Calculated properties

1. amorphous In-Ga oxide (In:Ga = 2:1), 10 non-hydroxyl O atoms (those within 4 Å of the defect) at interstitial H (charge -1; as a hydroxyl; nearest metals Ga at 2.4 Å, In at 2.5 Å, In at 2.7 Å, In at 2.7 Å and In at 2.8 Å): r2SCAN meta-GGA (remark: not checked against measurements; a learned potential made the glass; metals trap two of the electrons, and in HSE06 such forms are almost never as stable as charge +1; without the cell's charged background, about 0.2 eV higher per unit of positive charge) mean initial-state O 1s binding-energy shift (relative to the same atoms without the defect) -0.11 eV
2. amorphous Ga-Zn oxide (Ga:Zn = 2:1), 12 O atoms (those within 4 Å of the defect) at an O vacancy (charge 0; the missing O was bonded to 2 Ga and 2 Zn; nearest metals Zn at 1.6 Å, Zn at 1.6 Å, Ga at 1.9 Å, Ga at 2.5 Å and Ga at 3.5 Å): r2SCAN meta-GGA (remark: not checked against measurements; a learned potential made the glass) mean initial-state O 1s binding-energy shift (relative to the same atoms without the defect) 0.03 eV
3. amorphous oxide of In and Zn in the atomic ratio 2:1, 12 O atoms (those within 4 Å of the defect) at an O vacancy holding one H (charge +1; as H on metal; the missing O was bonded to 2 In and 2 Zn; nearest metals Zn at 2.2 Å, Zn at 2.3 Å, In at 2.3 Å, In at 2.6 Å and In at 3.0 Å): r2SCAN meta-GGA (remark: not checked against measurements; a learned potential made the glass; without the cell's charged background, about 0.2 eV higher per unit of positive charge) mean initial-state O 1s binding-energy shift (relative to the same atoms without the defect) 0.12 eV
4. amorphous oxide of In and Zn in the atomic ratio 1:2, 12 non-hydroxyl O atoms (those within 4 Å of the defect) at interstitial H (charge -1; as a hydroxyl; nearest metals Zn at 2.4 Å, Zn at 2.5 Å, In at 2.9 Å, Zn at 3.0 Å and In at 3.1 Å): r2SCAN meta-GGA (remark: not checked against measurements; a learned potential made the glass; it may ionize in a larger cell; metals trap two of the electrons, and in HSE06 such forms are almost never as stable as charge +1; includes a lasting rearrangement of the glass; without the cell's charged background, about 0.2 eV higher per unit of positive charge) mean initial-state O 1s binding-energy shift (relative to the same atoms without the defect) -0.07 eV
5. amorphous oxide of In and Ga in the atomic ratio 3:1, 12 non-hydroxyl O atoms (those within 4 Å of the defect) at interstitial H (charge +1; as a hydroxyl; nearest metals In at 2.4 Å, In at 2.6 Å, In at 2.6 Å, In at 2.8 Å and In at 2.9 Å): r2SCAN meta-GGA (remark: not checked against measurements; a learned potential made the glass; without the cell's charged background, about 0.2 eV higher per unit of positive charge) mean initial-state O 1s binding-energy shift (relative to the same atoms without the defect) 0.14 eV
6. amorphous oxide with a metal composition of In:Ga:Zn = 1:1:2, 11 non-hydroxyl O atoms (those within 4 Å of the defect) at interstitial H (charge -1; as a hydroxyl; nearest metals Zn at 2.4 Å, Zn at 2.4 Å, Zn at 2.5 Å, Zn at 2.8 Å and In at 2.9 Å): r2SCAN meta-GGA (remark: not checked against measurements; a learned potential made the glass; it may ionize in a larger cell; metals trap two of the electrons, and in HSE06 such forms are almost never as stable as charge +1; includes a lasting rearrangement of the glass; without the cell's charged background, about 0.2 eV higher per unit of positive charge) mean initial-state O 1s binding-energy shift (relative to the same atoms without the defect) -0.01 eV
7. amorphous oxide of Ga and Zn in the atomic ratio 1:1, 10 O atoms (those within 4 Å of the defect) at interstitial H (charge -1; as H on metal; nearest metals Zn at 1.7 Å, Zn at 1.7 Å, Zn at 2.8 Å, Zn at 3.1 Å and Ga at 3.2 Å): r2SCAN meta-GGA (remark: not checked against measurements; a learned potential made the glass; usually not the lowest form at this charge; without the cell's charged background, about 0.2 eV higher per unit of positive charge) mean initial-state O 1s binding-energy shift (relative to the same atoms without the defect) -0.24 eV
8. amorphous In-Ga oxide (In:Ga = 1:2), 15 non-hydroxyl O atoms (those within 4 Å of the defect) at interstitial H (charge +1; as a hydroxyl; nearest metals Ga at 2.3 Å, Ga at 2.7 Å, In at 2.7 Å, Ga at 2.8 Å and Ga at 2.9 Å): r2SCAN meta-GGA (remark: not checked against measurements; a learned potential made the glass; includes a lasting rearrangement of the glass; without the cell's charged background, about 0.2 eV higher per unit of positive charge) mean initial-state O 1s binding-energy shift (relative to the same atoms without the defect) 0.02 eV
9. amorphous oxide with a metal composition of In:Ga:Zn = 3:1:1, 11 O atoms (those within 4 Å of the defect) at an O vacancy (charge 0; the missing O was bonded to 2 In, 1 Ga and 1 Zn; nearest metals Ga at 1.4 Å, In at 2.0 Å, In at 2.2 Å, Zn at 2.6 Å and Ga at 3.2 Å): r2SCAN meta-GGA (remark: not checked against measurements; a learned potential made the glass; it may ionize in a larger cell) mean initial-state O 1s binding-energy shift (relative to the same atoms without the defect) -0.05 eV
10. amorphous oxide with a metal composition of In:Ga:Zn = 2:1:2, 13 non-hydroxyl O atoms (those within 4 Å of the defect) at interstitial H (charge -1; as a hydroxyl; nearest metals Zn at 2.6 Å, Zn at 2.7 Å, In at 2.7 Å, Ga at 3.0 Å and Zn at 3.2 Å): r2SCAN meta-GGA (remark: not checked against measurements; a learned potential made the glass; it may ionize in a larger cell; metals trap two of the electrons, and in HSE06 such forms are almost never as stable as charge +1; includes a lasting rearrangement of the glass; without the cell's charged background, about 0.2 eV higher per unit of positive charge) mean initial-state O 1s binding-energy shift (relative to the same atoms without the defect) -0.07 eV
11. amorphous HfO$_{2}$/amorphous InGaZnO$_{4}$ heterostructure, model's 3 O atoms bonded to three Hf and one Zn in the amorphous HfO2 in a stack: PBEsol on HSE06 geometries (remark: atoms' shifts narrowly missed their lab check; one small model of the interface) mean initial-state O 1s binding-energy shift (relative to the mean line inside the amorphous HfO2) 0.31 eV, lowest initial-state O 1s binding-energy shift (relative to the mean line inside the amorphous HfO2) 0.07 eV, highest initial-state O 1s binding-energy shift (relative to the mean line inside the amorphous HfO2) 0.46 eV
12. amorphous oxide with a metal composition of In:Ga:Zn = 2:3:1, 11 O atoms (those within 4 Å of the defect) at an O vacancy (charge 0; the missing O was bonded to 1 In and 2 Ga; nearest metals Ga at 1.5 Å, In at 1.9 Å, Ga at 2.4 Å, Ga at 3.3 Å and Ga at 3.7 Å): r2SCAN meta-GGA (remark: not checked against measurements; a learned potential made the glass) mean initial-state O 1s binding-energy shift (relative to the same atoms without the defect) 0.02 eV